Calculated properties

monoclinic (P21/c) Hf0.5Zr0.5O2 with Y on 6.25% of the cation sites and compensating vacancies on 1.56% of the O sites, clamped to the polar phase's (001) plane at -2% biaxial strain, in its own lowest orientation, one quasi-random Hf15Zr15Y2O63 cell by r2SCAN+rVV10 (remark: not checked against measurements) → one third of the trace of the static dielectric tensor at fixed strain 17.3, static ε^S33 in the film frame, long axis along the normal and twofold axis in the plane 15.2, mean optical dielectric constant 4.68, smallest principal component of the clamped static dielectric tensor 14.9, middle eigenvalue of the static dielectric tensor at fixed strain 18.1, largest principal static dielectric constant at fixed strain 18.8
one Hf atom on a free-standing octahedral (1T) SnS2 monolayer missing one S atom from its upper face by RPBE on r2SCAN+rVV10 geometries (remark: the same calculation in r2SCAN+rVV10 missed its lab check; may not be converged; the highest hop lies on one face, not in the crossing) → transition-state energy relative to the isolated atom, for passage through the sheet -5.50 eV, transition-state energy of through-layer migration, adatom on the pristine layer as reference 0.49 eV
Rh (space group Fm-3m, no. 225), unsupported (111) film with a thickness of 0.44 nm, made, 2-atomic-layer film with current flowing along [1-21] at 300 K by RPBE on rescaled r2SCAN geometries (remark: not checked against measurements; the relaxation wasn't fully converged) → ballistic electrical conductance per unit width with a rigid -0.2 eV shift of the Fermi level 11.4 G₀/nm, ballistic electrical conductance per unit width with a rigid -0.1 eV shift of the Fermi level 11.4 G₀/nm, ballistic electrical conductance per unit width with a rigid +0.1 eV shift of the Fermi level 10.8 G₀/nm, ballistic electrical conductance per unit width with a rigid +0.2 eV shift of the Fermi level 11.2 G₀/nm
amorphous 4:2:3 indium-gallium-zinc oxide, Zn atom (bonded to 4 O; 2.61 Å from the defect) at interstitial H (charge -1; as a hydroxyl; nearest metals Ga at 2.4 Å, Zn at 2.6 Å, Zn at 2.8 Å, In at 2.9 Å and Ga at 3.0 Å) by HSE06 on r2SCAN geometries (remark: such values missed their lab check; a learned potential made the glass; metals trap two of the electrons, and in HSE06 such forms are almost never as stable as charge +1) → C_Q(⁶⁷Zn) 18.6 MHz
a free-standing (100) film of 6 cation layers cut from θ (C2/m) Al2O3, indexed on a 11.8 × 2.9 × 5.6 Å cell, 2×1 cell, with 1 NH3 taken up on each face per 33 Å² cell by one-shot HSE06 on r2SCAN+rVV10 orbitals and geometries (remark: not checked against measurements; sensitive to the arrangement of H) → ionization energy shift with respect to the bare film (referenced to the bulk band edge, average of both faces) -2.68 eV
hydroxylated α-cristobalite SiO2(101) with 4.9 single silanols per nm², etch step (*CH2)(*O)2SiF + HF(g) → (*O)2SiF2 + *CH3 (HF breaking the Si-C back bond; CH2 in place of one of the site's O neighbours), simulation cell with a 1.63 nm² cross-section parallel to the surface by r2SCAN+rVV10 → transition-state Bader charge of the reacting Si atom 3.31 e, transition-state Bader charge of the reacting C atom -1.42 e, transition-state Bader charge of the reacting F atom -0.80 e, transition-state Bader charge of the reacting H atom 0.47 e
HF-induced splitting of GeCl(OH)2-OGeH3 (GeO2 model cluster) at its Ge–O bond with H3O⁺ as co-reactant under aqueous conditions, with 3 extra water molecules treated explicitly, 1 mol L⁻¹ preassembled etchant, via an associative pathway by ωB97M-V/SMD//B3LYP-D4 (remark: this method missed its lab check) → effective activation Gibbs energy at 25 °C (maximum rise above the lowest preceding minimum, reactants included) 37.6 kJ/mol, decadic logarithm of the Eyring–Polanyi rate per bond in s⁻¹ at 25 °C with the pre-formed etchant complex at 1 mol dm⁻³ 6.2
P42/nmc tetragonal Hf0.5Zr0.5O2, Y on 6.25% of cation sites, compensating O vacancies on 1.56% of O sites, unstressed, disorder represented by a single Hf15Zr15Y2O63 quasirandom cell by r2SCAN meta-GGA (remark: not checked against measurements) → mean optical dielectric constant 4.85